Calculated properties

[HSE06] nitrogen substituting for oxygen together with added hydrogen near the amorphous SiO2/amorphous InGaZnO4 interface, 6.5 Å into the amorphous InGaZnO4 from interface 1 (remark: one site in one model; not checked against measurements): binding energy relative to interstitial H 6.0 Å into amorphous InGaZnO4, bound positive, Fermi level at the amorphous InGaZnO4 conduction band edge = 0.68 eV